DFT results

A (100)-oriented surface of Hf2N2Se (Immm) (7.1 Å slab) was studied in SevenNet-l3i5 (machine-learned potential), where its surface energy γ equals 1.3 J/m2.
Within r²SCAN+SOC, a neutral lanthanum vacancy (14-fold site) in La3Rh2 (R-3) (calculated in a cell of 30 atoms) is found to have a density of states within about 0.4 eV of the Fermi energy of 0.705 states/eV per atom.
Within DFT-r2SCAN, a (101)-oriented surface of Tl2WBr6 (I4/m) (5.9 Å slab) is found to have an average nearest-neighbor distance of 2.691 angstrom, a z_max − z_min of the slab's atomic positions of 2.967 angstrom and a shortest interatomic distance d_min of 2.518 angstrom.
LiAgCuPS4 (Aem2) was studied in DFT-HSE06, where its volume per atom equals 20 Å³ per atom.
Hf2MoSi2 (P4/mbm) was studied in DFT-PBEsol, where its K_0 equals 187 GPa.
Within r²SCAN+rVV10+SOC, a neutral La vacancy (site 1 of 5) in La14YAl (P4/mmm) (32-atom cell, from the pure elements) is found to have a formation energy E_f of 1.3 eV.
The (100) surface of SrCaZnP2 (Cmc21) (8.2 Å film) was studied in DFT-PBEsol, where its EA equals 2.9 eV.
Within DFT-PBEsol, a phosphorus atom occupying a tellurium lattice site in Ag2TeI4 (I4/m) (1/4 substitution) (remark: doubtful) is found to have a calculated widest band gap in the vicinity of the Fermi level of 0.913 eV.
Within DFT-PBEsol, ordered Mg0.2Cd0.8Se0.4Te0.6 (R3m) is found to have a single-crystal elastic constant C13 of 30.36 GPa, a single-crystal elastic constant C33 of 70.13 GPa, a single-crystal elastic constant C44 of 11.63 GPa, a Poisson's ratio ν_H in the Hill approximation of 0.356, a polycrystalline P-wave velocity of 3.401 km/s and a S-wave velocity of the polycrystalline material of 1.606 km/s.
Within MACE-MPA-0 (machine-learned potential), InSbSe2 (R-3m) is found to have a volume per atom of 28 Å³ per atom.
Within DFT-HSE06, YAgTeS (Cmm2) is found to have a calculated bandgap of 1.3 eV.
Within DFT-PBEsol, a (110)-oriented surface of FeF2 (iron(II) fluoride) (C2/m) (6.5 Å slab) (remark: not the ground state) is found to have a surface energy γ of 0.4 J/m2.
Within PBEsol+SOC, a (100) film of PdNi4 (about 7 Å thick ({211} on the underlying cubic axes), with Pt for the outermost Ni) is found to have a density of states within about 0.2 eV of the Fermi energy of 1.722 states/eV per atom, a max. atomic spin moment m_s of 0.747 Bohr magnetons and a largest absolute orbital contribution to an atom's magnetic moment of 0.110 Bohr magnetons.
An isolated sheet of PdCl2 (palladium chloride) was studied in TASK, where its calculated widest band gap in the vicinity of the Fermi level equals 1.317 eV and its calculated gap between the highest occupied and lowest unoccupied levels equals 1.317 eV.
A neutral Pt vacancy in Mg4IrPtSi2 (P-6m2) (32-atom cell, from the pure elements) was studied in DFT-r2SCAN (remark: doubtful), where its formation energy E_f equals 4.5 eV.
CuMoO4-III (P-1) was studied in optB88-vdW+U (remark: not the ground state), where its max. atomic spin moment m_s equals 0.762 Bohr magnetons.
Within PET-OMat-S (machine-learned potential), a (10-11)-oriented surface of Ag2CuAl2 (R-3m) (7.4 Å slab) is found to have a surface energy γ of 0.9 J/m2.
A neutral Pb-on-Hg antisite in PbSn2HgTe4 (P2/m) (32-atom cell) was studied in HISS, where its density of states within about 0.4 eV of the Fermi energy equals 0.170 states/eV per atom.
Within EAM (force field), ordered Ti3Mo0.5W0.5Fe2 (I4/mmm) is found to have a K_0 of 156 GPa.
In2AlAs3 (C2) was studied in vdW-DF2 (remark: doubtful: it includes the strain energy of another functional's geometry), where its formation energy from the elements equals -0.3 eV per atom.
A neutral yttrium vacancy (site 1 of 2) in ordered YIn0.5Al0.5N2 (Pm) (pure-element reservoirs, 32-atom supercell) was studied in DFT-r2SCAN, where its formation energy E_f equals 9.8 eV.
A neutral niobium-on-titanium antisite (next to 6 N) in Ti2Nb2CN3 (P4/mmm) (pure-element reservoirs, 32-atom supercell) was studied in DFT-HSE06 (remark: doubtful: it includes the strain energy of another functional's geometry), where its formation energy E_f equals 1.4 eV.
Within DFT-PBEsol, B4PAs2Sb (R3m) is found to have a formation energy from the elements of 0.0 eV per atom.
La5Ag4Cu (P4/mmm) was studied in DFT-r2SCAN, where its unit-cell parameter a equals 3.752 angstrom, its c equals 19.19 angstrom, its mass density equals 7.312 g/cc, its average nearest-neighbor distance equals 3.257 angstrom and its shortest interatomic distance d_min equals 3.176 angstrom.